First-principles data

Task: estimate the RPBE on r2SCAN geometries result for one impact of a neutral 25 eV Ar atom on p(2×2)-reconstructed Si(100) (initially bare, buckled dimers) after an uptake of 10.2 Cl atoms nm⁻² (incident along the normal, aimed at a point 0.1 Å from the highest atom, which is Cl, on a line that passes 0.10 Å from Cl 1.0 Å above the top and 1.68 Å from Si at the top, slab at 0 K) (remark: not checked against measurements; a longer run might end differently; one trajectory, not a mean).
Answer: lasting energy change (of the relaxed slab and whatever left it, at rest, over the untouched slab and the free projectile) 3.74 eV

Q: What does DFT (r2SCAN) give for one impact of a neutral 5 eV F atom on HfO2(-111) (monoclinic, clean surface) (incident along the normal, on a line that passes 0.80 Å from O 1.2 Å below the top and 1.59 Å from Hf 1.2 Å below the top, slab at 0 K) (remark: not checked against measurements; one trajectory, not a mean)?
A: The lasting energy change (of the relaxed slab holding the F and whatever left it, at rest, over the untouched slab and the free projectile) is -3.02 eV.

Q: What does r2SCAN+rVV10 on r2SCAN geometries give for one impact of a neutral 25 eV Ar atom on bare Si0.5Ge0.5(100)-p(2×2) with asymmetric dimers (incident along the normal, aimed at a point 0.1 Å from the highest Si atom, on a line that passes 0.10 Å from Si 0.9 Å below the top and 1.97 Å from Ge 3.1 Å below the top, slab at 0 K) (remark: not checked against measurements; one trajectory, not a mean)?
A: The lasting energy change (of the relaxed slab and whatever left it, at rest, over the untouched slab and the free projectile) is 5.23 eV.

Q: What does r2SCAN+rVV10 on r2SCAN geometries give for one impact of a neutral 50 eV Ar atom on initially bare Cu(111), after adding 9.1 Cl per nm² (incident along the normal, aimed at a point 0.1 Å from the middle of the widest gap between the top atoms, on a line that passes 0.09 Å from Cu 0.5 Å below the top and 1.39 Å from Cu 2.5 Å below the top, slab at 0 K) (remark: not checked against measurements; the pseudopotentials make the closest collision's repulsion too high; collision chains can meet their periodic images in this cell; one trajectory, not a mean)?
A: The lasting energy change (of the relaxed slab and whatever left it, at rest, over the untouched slab and the free projectile) is 4.13 eV.